Task: estimate the r²SCAN result for SrZn3Ga (No. 107) (under biaxial strain of +0.75% in the (110) plane).
Answer: N(E) within ~0.2 eV of E_F 0.423 states/eV per atom, strain-induced change in total energy 0.533 meV per atom and mean in-plane stress (negative in compression) 0.731 GPa

Q: What does GGA-PBEsol give for Ta2Au (No. 12)?
A: The N(E) within ~0.2 eV of E_F is 0.808 states/eV per atom, the shear modulus (VRH average) is 65.47 GPa, the VRH-averaged elastic modulus E is 177.4 GPa, the Voigt-Reuss-Hill Poisson ratio ν_VRH is 0.355, the polycrystalline longitudinal sound velocity is 4.050 km s⁻¹ and the transverse elastic wave velocity in the polycrystal is 1.920 km s⁻¹.